Computed values

With DFT (r2SCAN), we obtain for Pt6Cu2B [Fm-3m] an E_f of -0.16 eV/atom.